Ga6Se5S (P3m1), +2.4% uniaxial strain along [1-100], other dimensions held by r2SCAN+D3(BJ) (remark: without LO-TO splitting) → maximum zone-center phonon frequency (no LO-TO splitting) 323 cm^-1